Computed values

According to SevenNet-l3i5 (machine-learned potential), the point defect S_As in CuAsTe3 (space group P21) (1 in 8) (remark: doubtful) has a substitution energy E_sub of -0.2 eV.
At the GGA-PBEsol level, Zr3Fe (space group P4/mmm) shows a ΔH_f of -0.1 eV atom⁻¹.
At the HSE06 hybrid DFT level, the (100) surface plane of Pd2Au8Al (space group C2/m) (6.9 Å film) shows a theoretical bandgap of 0.0 eV.
According to PET-OMat-S (machine-learned potential), the (101) surface plane of CoSn4 (space group P4/nbm) (8.3 Å film) has a surface energy of 0.5 J/m2.
At the r²SCAN+SOC level, the (11-20) surface plane of Sc4Au2CuGa (space group R-3m) (11.7 Å film) (remark: doubtful: it includes the strain energy of another functional's geometry) shows a surface energy of 1.3 J/m2.
According to r2SCAN meta-GGA, Bi substituting for Te in a sheet of Te2As2Se (1 in 24) has an average distance from the dopant site to its 3 nearest neighbors of 2.800 Å.
At the BEEF-vdW level, NbRhAs (space group Pnma) shows a V/N of 16 Å3/atom.
According to r²SCAN+D4, Rb2TeO2F4 (space group I4/m) has an electron effective mass of 0.87 m_e.
According to BLYP, Fe4RhPd4 (space group I4/mmm) (remark: doubtful: it includes the strain energy of another functional's geometry) has a ΔH_f of 0.0 eV atom⁻¹.
At the PET-OMAD-S+D3(BJ) (machine-learned potential) level, Rb5H3Cl2 (space group C2/m) (remark: without LO-TO splitting) shows a highest optical phonon frequency at Γ of 770 cm-1.
According to r²SCAN+rVV10, Cu substituting for Pt (10-fold site) in MoPt2Si3 (space group Pmc21) (1 in 8) has an electronic DOS in a window of about ±0.4 eV centered on the Fermi energy of 0.240 states/eV per atom.
According to HSE06 hybrid DFT, the (100) surface of Rb2CuAuCl2Br4 (space group I4/mmm) (3.7 Å film) has a theoretical bandgap of 1.5 eV.